LDA run on PbZn3SSe3 in Pmm2 finished: volume per atom = 24 Å³/atom